Calculated properties

* clean (110) surface of molybdenum, reaction PhSH → SPh* + H* (by S-H scission; PhSH = benzenethiol), at a gas pressure of 10 Pa, in a 1.12 nm² simulation cell: transition-state theory on r2SCAN+rVV10 (remark: this method missed its lab check on sticking probabilities; an upper limit; no saddle was found) log10 of the reaction probability per impingement at T = 250 °C 0.0
* the gas-phase ligand exchange Ru(C2H5)Cp(CO)2 + SiH2Cl2 → RuHCp(CO)2 + SiHCl2CH2CH3: transition-state theory with Eckart tunneling on ωB97M-V//ωB97X-D3(BJ) (remark: not checked against measurements; part of the path wasn't followed, so the barrier may be higher) common logarithm of the limiting high-pressure reaction probability per collision at 100 °C -30.6, common logarithm of the limiting high-pressure reaction probability per collision at 200 °C -25.5, common logarithm of the limiting high-pressure reaction probability per collision at 300 °C -22.1, common logarithm of the limiting high-pressure reaction probability per collision at 400 °C -19.7
* Cu₂O(100) with bridging OH at an areal density of 5.6/nm², standing in for copper's native oxide, reaction [C6H6N]* + MoCl5 → Cl* + [C6H6N]MoCl4 at a full inhibitor layer of aniline (bound by aniline + OH* → C6H6N* + H2O; 4.2 per nm²), at a gas pressure of 10 Pa, in a 1.43 nm² simulation cell: transition-state theory on rev-vdW-DF2//r2SCAN+rVV10 (remark: not checked against measurements; a surface atom is drawn up, over an unknown barrier; from a constrained structure, not a true saddle; its electronic state is in doubt; with estimated vibrations) log10 of the reaction probability per impingement at T = 400 °C -16.0
* gas-phase protolysis Pt(CH3)3Cp + CH3OH → Pt(CH3O)(CH3)2Cp + CH4: transition-state theory with Eckart tunneling on ωB97M-V//ωB97X-D3(BJ) (remark: this method missed its lab check on rates) common logarithm of the limiting high-pressure reaction probability per collision at 100 °C -31.1, common logarithm of the limiting high-pressure reaction probability per collision at 200 °C -25.8, common logarithm of the limiting high-pressure reaction probability per collision at 300 °C -22.3, common logarithm of the limiting high-pressure reaction probability per collision at 400 °C -19.8
* gas-phase ligand exchange between TiBr₄ and Zn(C₂H₅)₂ to form Ti(C₂H₅)Br₃ and Zn(C₂H₅)Br: transition-state theory with Eckart tunneling on ωB97M-V//ωB97X-D3(BJ) (remark: not checked against measurements; part of the path wasn't followed, so the barrier may be higher; overstated, as the saddle lies below the reactants) common logarithm of the limiting high-pressure reaction probability per collision at 100 °C -6.3, common logarithm of the limiting high-pressure reaction probability per collision at 200 °C -6.2, common logarithm of the limiting high-pressure reaction probability per collision at 300 °C -6.1, common logarithm of the limiting high-pressure reaction probability per collision at 400 °C -6.1
* a-Ta₂O₅ with a surface OH coverage of 4.7 per nm², reaction O-H* + Ru(EtCp)2 → O-Ru(EtCp)* + EtCpH (Ru(EtCp)2 = bis(ethylcyclopentadienyl)ruthenium) at a full inhibitor layer of bis(dimethylamino)dimethylsilane (bound by SiMe2(NMe2)2 + H* → SiC4H12N* + C2H7N; 3.1 per nm²), less one molecule per cell,, at a gas pressure of 10 Pa, in a 1.27 nm² simulation cell: transition-state theory on ωB97M-V//r2SCAN+rVV10 (remark: not checked against measurements; no saddle was found; one patch of a glass that a learned potential made; the products lie above the transition state; the slab has a lower form; with estimated vibrations) log10 of the reaction probability per impingement at T = 250 °C -18.5
* bare WC(0001), ending in W, reaction MoCl5 → MoCl4* + Cl*, 0.88 nm² cell, gas at 10 Pa: transition-state theory on rev-vdW-DF2//r2SCAN+rVV10 (remark: this method missed its lab check on sticking probabilities; a lower, reacted state exists; an upper limit; no saddle was found) log10 of the reaction probability per impingement at T = 250 °C 0.0
* a-Al₂O₃ with a surface OH coverage of 7.2 per nm², reaction [C5H7O2]* + Mo(C6H6)2 → [C5H7O2]Mo(C6H6)* + C6H6 at a full inhibitor layer of acetylacetone (enol) (bound by Hacac + OH* → C5H7O2* + H2O; 3.6 per nm²), less one molecule per cell,, at a gas pressure of 10 Pa, in a 1.11 nm² simulation cell: transition-state theory on r2SCAN+rVV10 (remark: not checked against measurements; a lower path may exist; a structure isn't fully relaxed; an unconfirmed saddle; one patch of a glass that a learned potential made; the slab has a lower form; with estimated vibrations) log10 of the reaction probability per impingement at T = 250 °C -20.6